DFT results

crystal  space group  system  functional  lowest optical phonon frequency at Γ (imaginary shown as negative) [cm⁻¹]
Ge5C3  P-43m  with the lattice vectors of Si5C3  BLYP  129.6